Simulation summary

DFT-r2SCAN predicts that Al₄InLa₂Pd₃ [P-4m2] has an absorptive part of the interband relative permittivity at 0.5 eV of 85, an absorptive part of the interband relative permittivity at 0.75 eV of 43, an absorptive part of the interband relative permittivity at 1 eV of 25, an absorptive part of the interband relative permittivity at 1.25 eV of 25, an absorptive part of the interband relative permittivity at 1.5 eV of 20 and an absorptive part of the interband relative permittivity at 2 eV of 15. DFT-r2SCAN predicts that Ga₃IrSr [Cmcm] has an absorptive part of the interband relative permittivity at 3 eV of 11 and an absorptive part of the interband relative permittivity at 5 eV of 7.0. DFT-r2SCAN predicts that AlCa₂Pt₂Sn₃ [Cm] has an absorptive part of the interband relative permittivity at 0.5 eV of 29, an absorptive part of the interband relative permittivity at 0.75 eV of 29, an absorptive part of the interband relative permittivity at 1 eV of 25, an absorptive part of the interband relative permittivity at 1.25 eV of 23, an absorptive part of the interband relative permittivity at 1.5 eV of 20 and an absorptive part of the interband relative permittivity at 2 eV of 20. DFT-r2SCAN predicts that ScHfPTe [R3m] has an absorptive part of the interband relative permittivity at 0.5 eV of 75, an absorptive part of the interband relative permittivity at 0.75 eV of 38, an absorptive part of the interband relative permittivity at 1 eV of 27, an absorptive part of the interband relative permittivity at 1.25 eV of 21, an absorptive part of the interband relative permittivity at 1.5 eV of 17 and an absorptive part of the interband relative permittivity at 2 eV of 11.